Compound & Case & Functional & Remark & Thermodynamic charge transition level ε(+3/+1) referenced to the GaN valence band maximum [eV] \\
\hline
an N vacancy near the interface of Al2O3 on GaN(0001) & 3.5 Å into the GaN from interface 2, the N face, (000-1), of GaN against Al2O3, at a site bonded to 4 Ga & r2SCAN & one site in one model; not converged with the cell's size; the same calculation in HSE06 missed its lab check & 0.09 \\